TiMoC2 (R-3m), B_C center, 1 of 14 replaced; r2SCAN; lattice constant a: 3.061 Å; lattice constant c: 15.18 Å; mean distance from the doped site to its 6 nearest neighbours: 2.202 Å; change in volume per atom: 0.589 %